In-Ga-Zn oxide (amorphous, 3:2:1 metal atomic ratio), O atom (of a hydroxyl; neighbours Ga at 1.87 Å (which has 4 O), In at 2.07 Å (6 O); H at 1.019 Å; 1.02 Å from the defect) at interstitial H (charge +1; as a hydroxyl; nearest metals Ga at 2.4 Å, In at 2.6 Å, In at 2.9 Å, In at 2.9 Å and In at 3.1 Å)
functional: r²SCAN with a full core hole
remark: such values missed their lab check; a learned potential made the glass; includes a lasting rearrangement of the glass
shift of the onset of the O K-edge absorption (relative to the same atom without the defect): 1.61 eV
shift of the centroid of the O K-edge absorption (relative to the same atom without the defect): 1.55 eV

In-Ga-Zn oxide (amorphous, 2:3:1 metal atomic ratio), O atom (neighbours Ga at 1.82 Å (which has 4 O), In at 2.05 Å (5 O), In at 2.15 Å (6 O); 1.91 Å from the defect) at an O vacancy (charge +2; the missing O was bonded to 2 In, 1 Ga and 1 Zn; nearest metals In at 2.3 Å, In at 2.6 Å, Zn at 2.7 Å, Ga at 2.7 Å and In at 3.4 Å)
functional: r²SCAN with a full core hole
remark: such values missed their lab check; a learned potential made the glass
shift of the onset of the O K-edge absorption (relative to the same atom without the defect): 0.44 eV
shift of the centroid of the O K-edge absorption (relative to the same atom without the defect): 0.16 eV

In-Ga-Zn oxide (amorphous, 2:1:3 metal atomic ratio), O atom (neighbours Ga at 1.85 Å (which has 4 O), In at 2.03 Å (4 O), In at 2.18 Å (5 O); 2.21 Å from the defect) at an O vacancy (charge +2; the missing O was bonded to 3 In and 1 Ga; nearest metals In at 2.2 Å, In at 2.3 Å, In at 2.5 Å, Ga at 2.6 Å and Ga at 3.1 Å)
functional: r²SCAN with half a core hole
remark: such values missed their lab check; a learned potential made the glass
shift of the onset of the O K-edge absorption (relative to the same atom without the defect): 0.13 eV
shift of the centroid of the O K-edge absorption (relative to the same atom without the defect): 0.06 eV

a-InGaZnO4 model prepared by cooling at 3 K/ps, O atom (neighbours Ga at 1.90 Å (which has 4 O), Ga at 1.98 Å (5 O), In at 2.20 Å (5 O), In at 2.23 Å (5 O); 2.24 Å from the defect) at an O vacancy (charge +2; the missing O was bonded to 3 In; nearest metals In at 1.9 Å, In at 2.3 Å, In at 2.3 Å, Ga at 3.0 Å and Ga at 3.5 Å)
functional: r²SCAN with a full core hole
remark: such values missed their lab check; a learned potential made the glass
shift of the onset of the O K-edge absorption (relative to the same atom without the defect): 0.00 eV
shift of the centroid of the O K-edge absorption (relative to the same atom without the defect): -0.39 eV

In-Ga-Zn oxide (amorphous, 2:1:2 metal atomic ratio), O atom (of a hydroxyl; neighbours Ga at 1.96 Å (which has 5 O), In at 2.26 Å (6 O), In at 2.26 Å (6 O); H at 1.004 Å; 1.0 Å from the defect) at interstitial H (charge +1; as a hydroxyl; nearest metals Ga at 2.5 Å, Ga at 2.5 Å, Zn at 2.6 Å, In at 2.7 Å and In at 2.7 Å)
functional: r²SCAN with half a core hole
remark: such values missed their lab check; a learned potential made the glass; includes a lasting rearrangement of the glass
shift of the onset of the O K-edge absorption (relative to the same atom without the defect): 2.24 eV
shift of the centroid of the O K-edge absorption (relative to the same atom without the defect): 1.62 eV

amorphous Ga-Zn oxide (Ga:Zn = 1:1), O atom (neighbours Ga at 1.85 Å (which has 4 O), Ga at 2.00 Å (6 O), Zn at 2.04 Å (4 O), Zn at 2.18 Å (3 O); 2.87 Å from the defect) at an O vacancy (charge 0; the missing O was bonded to 1 Ga and 2 Zn; nearest metals Zn at 1.4 Å, Ga at 1.7 Å, Zn at 1.9 Å, Ga at 3.1 Å and Ga at 3.4 Å)
functional: LAK with a full core hole on r²SCAN geometries
remark: such values missed their lab check; a learned potential made the glass
shift of the onset of the O K-edge absorption (relative to the same atom without the defect): -0.29 eV
shift of the centroid of the O K-edge absorption (relative to the same atom without the defect): 0.02 eV

a-In-Zn-O (cation ratio In:Zn = 5:1), O atom (neighbours In at 2.15 Å (which has 5 O), In at 2.19 Å (5 O), In at 2.23 Å (5 O), In at 2.62 Å (5 O); 1.94 Å from the defect) at an O vacancy (charge 0; the missing O was bonded to 4 In; nearest metals In at 2.0 Å, In at 2.1 Å, In at 2.3 Å, In at 2.4 Å and In at 3.5 Å)
functional: r²SCAN with half a core hole
remark: such values missed their lab check; a learned potential made the glass; it may ionize in a larger cell
shift of the onset of the O K-edge absorption (relative to the same atom without the defect): -0.29 eV
shift of the centroid of the O K-edge absorption (relative to the same atom without the defect): -0.71 eV

a-In-Zn-O (cation ratio In:Zn = 1:5), O atom (neighbours Zn at 1.94 Å (which has 3 O), Zn at 1.98 Å (4 O), Zn at 2.05 Å (4 O), Zn at 2.25 Å (3 O); 2.91 Å from the defect) at an O vacancy (charge 0; the missing O was bonded to 1 In and 3 Zn; nearest metals Zn at 1.5 Å, Zn at 2.0 Å, Zn at 2.4 Å, In at 2.5 Å and Zn at 3.1 Å)
functional: r²SCAN with a full core hole
remark: such values missed their lab check; a learned potential made the glass
shift of the onset of the O K-edge absorption (relative to the same atom without the defect): -0.70 eV
shift of the centroid of the O K-edge absorption (relative to the same atom without the defect): -0.29 eV

In-Ga-Zn oxide (amorphous, 1:2:1 metal atomic ratio), O atom (neighbours Ga at 1.86 Å (which has 4 O), Ga at 1.88 Å (4 O), Zn at 1.90 Å (3 O); 2.85 Å from the defect) at an O vacancy (charge +2; the missing O was bonded to 1 In, 1 Ga and 2 Zn; nearest metals Ga at 2.5 Å, In at 2.6 Å, Zn at 2.6 Å, Zn at 3.4 Å and Ga at 3.5 Å)
functional: r²SCAN with a full core hole
remark: such values missed their lab check; a learned potential made the glass
shift of the onset of the O K-edge absorption (relative to the same atom without the defect): 0.04 eV
shift of the centroid of the O K-edge absorption (relative to the same atom without the defect): 0.04 eV

a-In-Ga-O (cation ratio In:Ga = 1:2), O atom (neighbours Ga at 1.83 Å (which has 4 O), Ga at 1.85 Å (4 O), In at 2.09 Å (6 O); 3.5 Å from the defect) at an O vacancy (charge +2; the missing O was bonded to 1 In and 2 Ga; nearest metals In at 2.4 Å, Ga at 2.5 Å, Ga at 2.6 Å, Ga at 2.8 Å and Ga at 3.2 Å)
functional: r²SCAN with a full core hole
remark: such values missed their lab check; a learned potential made the glass; includes a lasting rearrangement of the glass
shift of the onset of the O K-edge absorption (relative to the same atom without the defect): -0.52 eV
shift of the centroid of the O K-edge absorption (relative to the same atom without the defect): -0.02 eV